Task: estimate the r2SCAN+rVV10 with HSE06 band edges result for cubic SrF2 (111) on a rhombohedral Sb2Te3 (0001) substrate.
Answer: valence offset (film less substrate) -4.35 eV and conduction offset (film less substrate) 4.51 eV

Task: estimate the r2SCAN+rVV10 with HSE06 band edges result for rhombohedral BaSnF6 (01-12) on a rhombohedral InF3 (10-14) substrate.
Answer: valence offset (film less substrate) 0.115 eV and conduction offset (film less substrate) 1.43 eV